formula	symmetry	case	functional	remark	result
Ti2SnN	P63/mmc	+1% (0001) biaxial strain	DFT-r2SCAN	-	mean density of states in a window of roughly ±0.2 eV centred on E_F 0.708 states/eV per atom; strain-induced change in total energy 1.716 meV atom⁻¹; average in-plane stress (σ_xx + σ_yy)/2 (tensile > 0) 2.362 GPa
CoCuBi	F-43m	-	DFT-r2SCAN	doubtful	mean density of states in a window of roughly ±0.2 eV centred on E_F 1.149 states/eV per atom; average Fermi velocity 3.098 10⁵ m/s; DOS spin polarization near E_F -65.42 %
Co3Pt2PdNi2	Pmmm	uniaxial strain ∥ [001]: +2.4%	DFT (LDA)	-	mean density of states in a window of roughly ±0.2 eV centred on E_F 1.268 states/eV per atom; DOS spin polarization near E_F -68.23 %; highest spin magnetic moment among all atomic sites 1.905 μB
SrSiS3	Pm-3m	-	PBEsol+SOC	-	mean density of states in a window of roughly ±0.2 eV centred on E_F 0.395 states/eV per atom
PtCo3B2	Fmm2	on the lattice of NiCo3B2	DFT-PBEsol	-	mean density of states in a window of roughly ±0.2 eV centred on E_F 0.988 states/eV per atom; DOS spin polarization near E_F -42.33 %; highest spin magnetic moment among all atomic sites 0.594 μB
Ti3PtB4	Pmmm	with the lattice vectors of V3PtB4	SG4	-	mean density of states in a window of roughly ±0.2 eV centred on E_F 0.366 states/eV per atom
Cu3Ag	Pmmn	with the lattice vectors of Cu3In	BEEF-vdW	-	mean density of states in a window of roughly ±0.2 eV centred on E_F 0.330 states/eV per atom
Co2Ag2Cu3	R3m	under 3 GPa	DFT-PBEsol	doubtful	mean density of states in a window of roughly ±0.2 eV centred on E_F 0.774 states/eV per atom; DOS spin polarization near E_F -60.16 %
CaCo2Ge2	I4/mmm	-	AM05	-	mean density of states in a window of roughly ±0.2 eV centred on E_F 0.490 states/eV per atom
Fe2Ni7	P-62m	-	DFT-PBEsol	-	mean density of states in a window of roughly ±0.2 eV centred on E_F 0.922 states/eV per atom; DOS spin polarization near E_F -60.17 %; highest spin magnetic moment among all atomic sites 2.627 μB
Sb2Ga2Se3Te3	P2/m	+1.8% shear, axes [010] and [100]	HSE06+D3(BJ)	-	mean density of states in a window of roughly ±0.2 eV centred on E_F 0.286 states/eV per atom
Mn2Fe3Tl4	P-3m1	under 12 GPa	vdW-DF-cx	-	mean density of states in a window of roughly ±0.2 eV centred on E_F 0.709 states/eV per atom; DOS spin polarization near E_F -48.38 %; highest spin magnetic moment among all atomic sites 3.139 μB
La2CoAg	P21/m	+1.5% uniaxial strain along [010]	DFT-PBEsol	-	mean density of states in a window of roughly ±0.2 eV centred on E_F 0.741 states/eV per atom
Fe6CGe2	P-62m	-	DFT (LDA)	-	mean density of states in a window of roughly ±0.2 eV centred on E_F 0.702 states/eV per atom; DOS spin polarization near E_F -70.14 %; highest spin magnetic moment among all atomic sites 2.308 μB
RuNiAl2	P4/mmm	+3% (100) biaxial strain	DFT (LDA)	-	mean density of states in a window of roughly ±0.2 eV centred on E_F 0.280 states/eV per atom; average Fermi velocity 5.459 10⁵ m/s
Co4In3Sn2Sb	P3m1	-	revTPSS	-	mean density of states in a window of roughly ±0.2 eV centred on E_F 0.836 states/eV per atom
V2Co	P-3m1	-	DFT (LDA)	-	mean density of states in a window of roughly ±0.2 eV centred on E_F 1.333 states/eV per atom; DOS spin polarization near E_F 29.98 %; highest spin magnetic moment among all atomic sites 0.626 μB
FeMn2PtNi4	Pmmm	-	BLYP	not the ground state	mean density of states in a window of roughly ±0.2 eV centred on E_F 0.905 states/eV per atom; DOS spin polarization near E_F -31.29 %; highest spin magnetic moment among all atomic sites 3.475 μB
L12 Ni3Sn	-	uniaxial strain ∥ [001]: +1.2%	DFT-PBEsol	doubtful: the average over energy may be far from the value at the Fermi level itself, and can even change the other way	mean density of states in a window of roughly ±0.2 eV centred on E_F 0.701 states/eV per atom
MnFe2Al	F-43m	-	DFT-PBEsol	not the ground state	mean density of states in a window of roughly ±0.2 eV centred on E_F 1.091 states/eV per atom; average Fermi velocity 1.812 10⁵ m/s; DOS spin polarization near E_F -37.83 %; arithmetic mean of the Voigt and Reuss shear moduli 45.70 GPa; Young's modulus E in the Hill approximation 123.2 GPa; elastic constant C11 141.3 GPa
CuAu2Sb	Pmmm	-	DFT-r2SCAN	doubtful	mean density of states in a window of roughly ±0.2 eV centred on E_F 0.357 states/eV per atom; average Fermi velocity 10.09 10⁵ m/s
bct elemental tin	I4/mmm	-	r2SCAN+rVV10	-	mean density of states in a window of roughly ±0.2 eV centred on E_F 0.494 states/eV per atom; average Fermi velocity 16.41 10⁵ m/s
TaF4	I4/mmm	-	r2SCAN+rVV10	-	mean density of states in a window of roughly ±0.2 eV centred on E_F 0.420 states/eV per atom; arithmetic mean of the Voigt and Reuss shear moduli 37.93 GPa; Young's modulus E in the Hill approximation 93.91 GPa; elastic constant C11 334.0 GPa; elastic constant C12 22.53 GPa; elastic constant C13 -1.61 GPa
Cr3Ge	Pm-3n	-1% uniaxial strain along [111]	mBEEF	-	mean density of states in a window of roughly ±0.2 eV centred on E_F 0.697 states/eV per atom; strain-induced change in total energy 1.280 meV atom⁻¹; σ (uniaxial, tension positive) -3.433 GPa
Sc4ZrAg5	P4/mmm	-	r2SCAN+D3(BJ)	-	mean density of states in a window of roughly ±0.2 eV centred on E_F 0.867 states/eV per atom
Sc4ZrZn5	P4/mmm	-	WC	-	mean density of states in a window of roughly ±0.2 eV centred on E_F 0.942 states/eV per atom
InNbPt2	P4/mmm	-	DFT (LDA)	-	mean density of states in a window of roughly ±0.2 eV centred on E_F 0.710 states/eV per atom
MgLaPt2Al2	P-3m1	-	DFT-PBEsol	-	mean density of states in a window of roughly ±0.2 eV centred on E_F 0.612 states/eV per atom
MgCu5	P-62m	-	DFT-HSE06	-	mean density of states in a window of roughly ±0.2 eV centred on E_F 0.227 states/eV per atom
Hf2Nb2WC5	R3m	+1.6% (0001) biaxial strain	TM	-	mean density of states in a window of roughly ±0.2 eV centred on E_F 0.277 states/eV per atom
CoIn6	P4/mmm	-	DFT-r2SCAN	-	mean density of states in a window of roughly ±0.2 eV centred on E_F 0.612 states/eV per atom
Ta2W6NbMo	Amm2	-	DFT-HSE06	-	mean density of states in a window of roughly ±0.2 eV centred on E_F 0.374 states/eV per atom